DFT-PBEsol predicts that Cu3Au-type PtCu3 (in the PtNi3 lattice) (remark: doubtful) has a mean Fermi velocity of 5.901 10⁵ m/s.

DFT (r2SCAN) predicts that hcp Re (P63/mmc) (remark: doubtful) has a mean Fermi velocity of 5.301 10⁵ m/s.

DFT (r2SCAN) gives Al2PAs (No. 166) (remark: doubtful) a mean Fermi velocity of 7.579 10⁵ m/s.

WC gives ZrN (No. 194) ((11-20) biaxial strain, ε_∥ = -1.5%, ε_⊥ = 0) (remark: doubtful) a mean Fermi velocity of 4.739 10⁵ m/s.

DFT-PBE predicts that CoMo (No. 221) (remark: doubtful) has a mean Fermi velocity of 3.380 10⁵ m/s.

DFT-PBE predicts that InAs (No. 59) (remark: doubtful) has a mean Fermi velocity of 10.04 10⁵ m/s.

vdW-DF-cx gives La2ScTa (No. 25) (remark: doubtful) a mean Fermi velocity of 2.384 10⁵ m/s.

BLYP gives B2 CoAl (Pm-3m) (at 10 GPa) (remark: doubtful) a mean Fermi velocity of 2.886 10⁵ m/s.

DFT (r2SCAN) gives MnZn (No. 221) (remark: doubtful) a mean Fermi velocity of 6.378 10⁵ m/s.

DFT-PBEsol gives HfZrCSe (No. 160) ((0001) biaxial strain, ε = -1.2%) (remark: doubtful) a mean Fermi velocity of 5.296 10⁵ m/s.

DFT-PBEsol predicts that CuRu3 (No. 166) (remark: doubtful) has a mean Fermi velocity of 4.984 10⁵ m/s.

DFT (LDA) gives Na3Sb (No. 25) (in the Ag3Sb lattice) a mean Fermi velocity of 7.899 10⁵ m/s.

vdW-DF-cx gives SnVGe2 (No. 115) (remark: doubtful) a mean Fermi velocity of 2.141 10⁵ m/s.

WC predicts that α-Co (remark: doubtful) has a mean Fermi velocity of 3.476 10⁵ m/s.

DFT-PBE predicts that Ti2Se (No. 164) has a mean Fermi velocity of 1.854 10⁵ m/s.

DFT (r2SCAN) predicts that TaC (P63/mmc) (remark: doubtful) has a mean Fermi velocity of 6.211 10⁵ m/s.